{"formula": "Al1 F5 Mg1", "sg": "Immm", "xc": "r²SCAN", "second-order elastic constant C11 [GPa]": 258, "second-order elastic constant C12 [GPa]": 57.1, "second-order elastic constant C13 [GPa]": 32.9, "second-order elastic constant C22 [GPa]": 180, "second-order elastic constant C23 [GPa]": 23.2, "second-order elastic constant C33 [GPa]": 347}
{"formula": "Ca1 Mg3 Zn1", "sg": "P21/m", "xc": "r²SCAN", "second-order elastic constant C46 [GPa]": -2.0}
{"formula": "ZnCrN2", "sg": "Pna21", "xc": "r²SCAN", "second-order elastic constant C11 [GPa]": 290, "second-order elastic constant C12 [GPa]": 138, "second-order elastic constant C13 [GPa]": 126, "second-order elastic constant C22 [GPa]": 271, "second-order elastic constant C23 [GPa]": 124, "second-order elastic constant C33 [GPa]": 297}
{"formula": "Ge2 Na2 O7 Zr1", "sg": "P-1", "xc": "r²SCAN", "second-order elastic constant C44 [GPa]": 35.1, "second-order elastic constant C55 [GPa]": 35.9, "second-order elastic constant C66 [GPa]": 47.5, "second-order elastic constant C14 [GPa]": -11.0, "second-order elastic constant C15 [GPa]": -1.5, "second-order elastic constant C16 [GPa]": -5.9}
{"formula": "HfZr2NiRh2In3", "sg": "Amm2", "xc": "r²SCAN", "second-order elastic constant C11 [GPa]": 181, "second-order elastic constant C12 [GPa]": 115, "second-order elastic constant C13 [GPa]": 113, "second-order elastic constant C22 [GPa]": 223, "second-order elastic constant C23 [GPa]": 122, "second-order elastic constant C33 [GPa]": 219}
{"formula": "Al1 Mn3 Pt4", "sg": "I4/mmm", "xc": "r²SCAN", "second-order elastic constant C11 [GPa]": 271, "second-order elastic constant C12 [GPa]": 138, "second-order elastic constant C13 [GPa]": 145, "second-order elastic constant C33 [GPa]": 272, "second-order elastic constant C44 [GPa]": 104, "second-order elastic constant C66 [GPa]": 116}
{"formula": "Ag2 Ga1 Se3", "sg": "Cc", "xc": "r2SCAN+rVV10", "second-order elastic constant C11 [GPa]": 72.6, "second-order elastic constant C12 [GPa]": 52.2, "second-order elastic constant C13 [GPa]": 49.2, "second-order elastic constant C22 [GPa]": 86.5, "second-order elastic constant C23 [GPa]": 47.5, "second-order elastic constant C33 [GPa]": 81.1}
{"formula": "Ag1 Rh1 Sr2", "sg": "Amm2", "xc": "r²SCAN", "second-order elastic constant C44 [GPa]": 20.9, "second-order elastic constant C55 [GPa]": 22.8, "second-order elastic constant C66 [GPa]": 21.4}